Simulation summary

formula  space group  case  functional  result
yttrium zirconium antimonide (Y5ZrSb6)  C2/m  -  r²SCAN+D3(BJ)-ATM  density of states within about 0.4 eV of the Fermi level 0.276 states/eV per atom
thorium cobalt silicide (ThCo9Si2)  I4_1/amd  -  DFT-r2SCAN  density of states within about 0.4 eV of the Fermi level 0.998 states/eV per atom; spin polarisation near the Fermi level -51.20 %; largest spin moment on one atom 1.464 μB
intermetallic TiSn2  Fddd  -  N12  density of states within about 0.4 eV of the Fermi level 0.766 states/eV per atom
intermetallic MgScGa6  P4/mmm  -  HSE03  density of states within about 0.4 eV of the Fermi level 0.358 states/eV per atom
NbTi2Si2C5  P3m1  -  DFT-r2SCAN  density of states within about 0.4 eV of the Fermi level 0.309 states/eV per atom
intermetallic Ir2CuZn5  I4/mmm  Cd_Zn (next to 2 Cu, 4 Ir and 6 Zn), 1 out of 20  vdW-DF-C09  density of states within about 0.4 eV of the Fermi level 0.344 states/eV per atom
cadmium mercury oxide (Cd2HgO3)  R-3m  -  BEEF-vdW  density of states within about 0.4 eV of the Fermi level 0.304 states/eV per atom
barium rhodium palladium antimonide (Ba2Rh3PdSb4)  P-4m2  -  HISS  density of states within about 0.4 eV of the Fermi level 0.424 states/eV per atom
intermetallic ScZrPd4Ga2  P-6m2  -  MS1  density of states within about 0.4 eV of the Fermi level 0.534 states/eV per atom
intermetallic TiNbMo2  Fm-3m  -  DFT-PBEsol  density of states within about 0.4 eV of the Fermi level 1.119 states/eV per atom
Ru5Si3  Pbam  -  DFT (LDA)  density of states within about 0.4 eV of the Fermi level 0.804 states/eV per atom
intermetallic CaRhCu4  F-43m  neutral V_Rh, 24-atom supercell  DFT-PBEsol  density of states within about 0.4 eV of the Fermi level 0.409 states/eV per atom
scandium aluminum nitride (Sc2AlN)  P6_3/mmc  In_Al, 1 out of 8  DFT-r2SCAN  density of states within about 0.4 eV of the Fermi level 0.504 states/eV per atom
intermetallic Mg2ScZn  P4mm  neutral Mg_Zn, 32-atom supercell  DFT (LDA)  density of states within about 0.4 eV of the Fermi level 0.711 states/eV per atom
Nb4SnC2S  P-6m2  -  DFT-PBEsol  density of states within about 0.4 eV of the Fermi level 0.464 states/eV per atom
titanium arsenide (Ti4As3)  I-43d  neutral V_As, 28-atom supercell  DFT (LDA)  density of states within about 0.4 eV of the Fermi level 0.787 states/eV per atom
titanium copper gallium nitride (Ti4CuGaN2)  P-6m2  Mn_Cu, 1 out of 4  HISS  density of states within about 0.4 eV of the Fermi level 0.316 states/eV per atom; spin polarisation near the Fermi level 0.51 %; net spin moment of the cell 4.023 μB; largest spin moment on one atom 4.481 μB
intermetallic Ti5Pt3  P6_3/mcm  -  SOGGA  density of states within about 0.4 eV of the Fermi level 1.171 states/eV per atom
FeSi-type PdAl  -  Sn_Pd, 1 out of 32  rev-vdW-DF2  density of states within about 0.4 eV of the Fermi level 0.171 states/eV per atom
intermetallic HfGa7  Fm-3m  Si_Ga (next to 12 Ga), 1 out of 28  DFT-PBEsol  density of states within about 0.4 eV of the Fermi level 0.471 states/eV per atom
α-diplatinum silicide  -  -  HISS  density of states within about 0.4 eV of the Fermi level 0.201 states/eV per atom
Ge3C2  I-4m2  In_Ge (site 1 of 4), dopant: In, 16.7%  DFT-PBEsol  density of states within about 0.4 eV of the Fermi level 0.161 states/eV per atom
intermetallic AuCu4Sn  F-43m  In_Sn, 1 out of 4  DFT-HSE06  density of states within about 0.4 eV of the Fermi level 0.317 states/eV per atom
MgLa2Zn3In4  C222  Ge substituting for In (site 2 of 3), 1 in 12  r²SCAN+rVV10+SOC  density of states within about 0.4 eV of the Fermi level 0.314 states/eV per atom